DFT results

RhSbS in P213, (001) surface, 12.0 Å film by HSE → mean distance to the nearest neighbour 2.403 Å, distance between the film's outermost nuclei 10.51 Å, shortest distance between two atoms 2.252 Å